First-principles data

formula, symmetry, system, theory, remark, planar fault energy [mJ/m²]
hexagonal AlN (aluminum nitride), No. 186, "I2 stacking fault on (0001), under 3% compressive strain along the plane's normal, counting the work against that constant stress", HSE06 on r2SCAN geometries, not checked against measurements, 344
hexagonal InN (indium nitride), No. 186, "inversion domain boundary of the type IDB* on (10-10), under 2% tensile biaxial strain in the plane", PBEsol on r2SCAN geometries, not checked against measurements, 155
Si, Fd-3m, "intrinsic stacking fault on (111), with 2×10²⁰ free electrons per cm³", r2SCAN, not checked against measurements, 56.9
cubic Pd, No. 225, coherent twin boundary on (111), LDA on r2SCAN geometries, not checked against measurements, 86.9
cubic ZnTe (zinc telluride), No. 216, "coherent twin boundary on (111), a rotation twin, under 2% compressive biaxial strain in the plane", HSE06 on r2SCAN geometries, not checked against measurements, 5.7
AlAs, F-43m, "antiphase boundary on (110), after sliding sideways from the ideal structure, with 2×10²⁰ free electrons per cm³", LDA on r2SCAN geometries, not checked against measurements, 881
cubic SiC, No. 216, "coherent twin boundary on (111), a rotation twin, under 3% compressive strain along the plane's normal, counting the work against that constant stress", PBEsol on r2SCAN geometries, not checked against measurements, -3.2
hexagonal GaN (gallium nitride), No. 186, "I2 stacking fault on (0001), with 2×10²⁰ free holes per cm³", HSE06 on r2SCAN geometries, not checked against measurements, 70.1
cubic CdS (cadmium sulfide), No. 216, "coherent twin boundary on (111), a rotation twin", LDA on r2SCAN geometries, not checked against measurements, -2.3
BAs, F-43m, "antiphase boundary on (110), after sliding sideways from the ideal structure, with 10×10²⁰ free electrons per cm³", PBEsol on r2SCAN geometries, not checked against measurements, 211
cubic GaSb (gallium antimonide), No. 216, "shifted antiphase boundary on (110), after sliding sideways from the ideal structure", PBEsol on r2SCAN geometries, not checked against measurements, 511
InAs, F-43m, "antiphase boundary on (110), after sliding sideways from the ideal structure", r2SCAN, not checked against measurements, 440
Zr, P63/mmc, I1 stacking fault on (0001), LDA on r2SCAN geometries, not checked against measurements, 151
cubic AlSb (aluminum antimonide), No. 216, "antiphase boundary on (110), after sliding sideways from the ideal structure", LDA on r2SCAN geometries, not checked against measurements, 413
cubic ZnS (zinc sulfide), No. 216, "intrinsic stacking fault on (111), under 2% compressive biaxial strain in the plane", r2SCAN, not checked against measurements, 7.0
cubic BN, No. 216, "coherent twin boundary on (111), a rotation twin, with 2×10²⁰ free holes per cm³", r2SCAN, not checked against measurements, 93.3